Computed values

Experiment gives ZnO (P63mc) a saturation moment per atom of 0.0045 μB (298 K, defect-induced, 480 nm sputtered oxygen-tuned film; thicker films diamagnetic, SQUID magnetometry). We ran r²SCAN on zinc oxide (F-43m) and found that its net magnetization is 0.00 μB/atom.
We ran r²SCAN+rVV10 with HSE06 band edges on Dy2O3(110) (Ia-3) grown on InGaSb2(112) (P-4m2) [zincblende (110)] (remark: 4f levels left out) and found that its VBO (Dy2O3 − InGaSb2) is -2.79 eV and its CBO (Dy2O3 − InGaSb2) is 2.59 eV.
We ran r²SCAN on Mg2Ir5BeB2 (P4/mbm) and found that its bulk elastic modulus is 239 GPa.
We ran r²SCAN on the BaGe/Si(110) interface and found that its interface energy per unit area is 0.539 J m⁻².
When Cu2ZnGeS4(110) (I-42m)/K2S(110) (Fm-3m) is calculated with r²SCAN+rVV10, the work of separation is 0.794 J m⁻², the shortest nearest-neighbour distance across the interface is 2.18 Å and the interface dipole is 1.94 eV.
We ran r²SCAN+rVV10 on R-3m RbTbS2(0001) on Pm-3m SrTiO3(110) and found that its work of separation is 0.276 J m⁻², its shortest nearest-neighbour distance across the interface is 3.02 Å and its interface dipole is -2.04 eV.
We ran r²SCAN+rVV10 with HSE06 band edges on NaLuS2(0001) (R-3m) grown on Ta3N5(001) (Cmcm) and found that its VBO (NaLuS2 − Ta3N5) is -0.413 eV and its CBO (NaLuS2 − Ta3N5) is 0.599 eV.
When SrF2(110) (Fm-3m)/AgInS2(110) (I-42d) is calculated with r²SCAN+rVV10, the work of separation is 0.734 J m⁻², the shortest nearest-neighbour distance across the interface is 2.13 Å and the interface dipole is -1.80 eV.
When monolayer MoSi2N4/Ca2N is calculated with r²SCAN+rVV10, the unrelaxed W_sep is 0.842 J m⁻², the interlayer distance is 2.53 Å, the work function Φ of the contact is 3.66 eV and the vacuum level with the sheet relative to that without it is -0.422 eV.
We ran r²SCAN+rVV10 with HSE06 band edges on monolayer MoSSe (Se side down)/Ag(111) (remark: this method failed a lab check: a barrier's change between two contacts, against spectra) and found that its electron barrier height is 0.604 eV and its hole barrier height is 1.34 eV.
When PbTe(111) (Fm-3m)/PbF2(111) (Fm-3m), lattice match 3 is calculated with r²SCAN+rVV10, the work of separation is 0.247 J m⁻², the shortest nearest-neighbour distance across the interface is 2.57 Å and the interface dipole is 0.169 eV.
When the Er3Si5/InAlP2(001) interface is calculated with r²SCAN with HSE06 band edges (remark: this method failed a lab check: a barrier's change between two contacts on one III–V crystal; this method failed a lab check: a barrier's change between two nitrides or other such compounds on Si or Ge; 4f levels left out), the electron barrier height is 1.26 eV and the hole barrier height is 0.971 eV.
We ran r²SCAN+rVV10 on AgCoO2(10-10) (P63/mmc)/AlAs(110) (F-43m) and found that its work of separation is 1.22 J m⁻², its shortest nearest-neighbour distance across the interface is 1.80 Å and its interface dipole is -0.0794 eV.
We ran r²SCAN+rVV10 with HSE06 band edges on Bi2Al4O9(001) (Pbam) grown on Ge(100) (Fd-3m), lattice match 3 and found that its VBO (Bi2Al4O9 − Ge) is -2.75 eV and its CBO (Bi2Al4O9 − Ge) is 0.442 eV.
When Pm-3m FeNi3(111) on Pnma Ni3B(010) is calculated with r²SCAN+rVV10, the work of separation is 4.87 J m⁻², the shortest nearest-neighbour distance across the interface is 2.34 Å and the work function of FeNi3 minus that of Ni3B is 0.157 eV.
When Zr3O(0001) (R-3c)/V3Si(111) (Pm-3n) is calculated with r²SCAN+rVV10, the work of separation is 4.39 J m⁻², the shortest nearest-neighbour distance across the interface is 2.61 Å and the work function of Zr3O minus that of V3Si is 0.281 eV.
We ran r²SCAN+rVV10 with HSE06 band edges on a bilayer with GeI2 on top of ZrS2 (remark: this method failed a lab check: barrier for holes) and found that its VBO (ZrS2 − GeI2) is -0.709 eV.
We ran r²SCAN+rVV10 with HSE06 band edges on P4/nmm SrHBr(001) on I-42d ZnSnSb2(100) and found that its VBO (SrHBr − ZnSnSb2) is -2.49 eV and its CBO (SrHBr − ZnSnSb2) is 1.92 eV.
When Si3N4(0001) (P63/m)/BeSe(111)B (F-43m), lattice match 2 is calculated with r²SCAN+rVV10, the work of separation is 2.06 J m⁻², the shortest nearest-neighbour distance across the interface is 1.81 Å and the interface dipole is 0.135 eV.
We ran r²SCAN on the (100) facet of Ti3GeO8 (P2/m) and found that its surface energy is 0.94 J m⁻².
We ran r²SCAN+rVV10 on BaTiO3(110) (P4mm)/Ga7Te10(01-12) (R32) and found that its work of separation is 0.811 J m⁻², its shortest nearest-neighbour distance across the interface is 1.86 Å and its interface dipole is -1.36 eV.
We ran r²SCAN+rVV10 on Fm-3m CaO(100) on Fm-3m CaTe(100) and found that its work of separation is 0.441 J m⁻², its shortest nearest-neighbour distance across the interface is 2.32 Å and its interface dipole is -1.42 eV.
We ran r²SCAN on a-ZrO2 with a Sc3Mo metal gate (remark: a learned potential made the glass) and found that its work function of the separated electrode is 3.17 eV and its rigid work of separation is 4.47 J m⁻².
We ran r²SCAN+rVV10 on KI(110) (Fm-3m)/SiO2(01-11) (P3221), lattice match 2 and found that its work of separation is 0.201 J m⁻², its shortest nearest-neighbour distance across the interface is 2.48 Å and its interface dipole is -1.45 eV.
We ran r²SCAN+rVV10 with HSE06 band edges on SrSiO3(11-1) (C2/c) grown on CdAs2(110) (I4122) and found that its VBO (SrSiO3 − CdAs2) is -3.89 eV and its CBO (SrSiO3 − CdAs2) is 1.66 eV.
When Mg(0001) (P63/mmc)/CoS2(100) (Pa-3) is calculated with r²SCAN+rVV10, the work of separation is 1.23 J m⁻², the shortest nearest-neighbour distance across the interface is 2.37 Å and the work function of Mg minus that of CoS2 is -0.896 eV.
When a bilayer with BN on top of PtO2 is calculated with r²SCAN+rVV10, the binding energy Eb is 18.5 meV Å⁻², the interlayer distance is 2.99 Å and the interface dipole is -0.164 eV.
When KH(110) (Fm-3m)/AlGaN2(100) (Pmc21) [wurtzite (11-20)] is calculated with r²SCAN+rVV10, the work of separation is 1.29 J m⁻², the shortest nearest-neighbour distance across the interface is 1.65 Å and the interface dipole is -2.92 eV.
When a β-(Al0.375Ga0.625)2O3/β-Al0.5In0.25Ga1.25O3 heterostructure, strained to β-Al0.5In0.25Ga1.25O3 (−201) is calculated with a dielectric-dependent hybrid+SOC, the CBO (β-Al0.5In0.25Ga1.25O3 − β-(Al0.375Ga0.625)2O3) is -0.243 eV, the calculated band gap Eg of β-(Al0.375Ga0.625)2O3 is 5.62 eV and the calculated band gap Eg of β-Al0.5In0.25Ga1.25O3 is 5.13 eV.
We ran r²SCAN+rVV10 with HSE06 band edges on Ti(10-11) (P63/mmc) on InSiTe3(0001) (P-31m) (remark: this method failed a lab check: a barrier's change between two metals on one substrate) and found that its electron barrier height is 0.0433 eV and its hole barrier height is 0.830 eV.
When F-43m GaSb(100) on I-42m Cu2CdSnTe4(001) is calculated with r²SCAN+rVV10, the work of separation is 1.04 J m⁻², the shortest nearest-neighbour distance across the interface is 2.52 Å and the interface dipole is 0.322 eV.
We ran r²SCAN+rVV10 on Fm-3m VN(100) on P-3m1 Ge2Sb2Te5(0001) and found that its shortest nearest-neighbour distance across the interface is 3.09 Å and its interface dipole is -0.525 eV.